First-principles data

diamond cubic elemental silicon (Fd-3m), Al(Si)–N(Si) pair, charge -1, spin 1/2, about Cs symmetry, nucleus: Si with 4 Si at 2.35 to 2.36 Å, 5.84 Å from the atom with the most spin, mean of 2 alike by hybrid DFT (HSE06) (remark: the isotropic part lacks core polarization) -> eigenvalue of A(²⁹Si) closest to zero -17.5 MHz, ²⁹Si A-tensor principal component of second-largest magnitude -18.0 MHz, largest-magnitude principal component of A(²⁹Si) -23.6 MHz
3C-carborundum (F-43m), V(Si) center, 3C polytype, charge +1, spin 1/2, about C2v symmetry, nucleus: Si with 4 C at 1.87 to 1.90 Å, 3.72 Å from the atom with the most spin, mean of 2 alike by hybrid DFT (HSE06) (remark: a lower, rearranged state exists; the state is in doubt; may be spin-contaminated; the isotropic part lacks core polarization) -> eigenvalue of A(²⁹Si) closest to zero -9.27 MHz, ²⁹Si A-tensor principal component of second-largest magnitude -9.41 MHz, largest-magnitude principal component of A(²⁹Si) -13.0 MHz
β-Si3N4 (P63/m), Si on N's site next to interstitial O, charge 0, spin 1/2, on the N site with 3 Si at a mean 1.74 Å, about C1 symmetry, nucleus: Si with 1 N at 2.07 Å and 1 Si at 2.27 Å, part of the defect and with the most spin by hybrid DFT (HSE06) (remark: this charge is never the stable one; the isotropic part lacks core polarization) -> eigenvalue of A(²⁹Si) closest to zero 99.5 MHz, ²⁹Si A-tensor principal component of second-largest magnitude 110 MHz, largest-magnitude principal component of A(²⁹Si) -152 MHz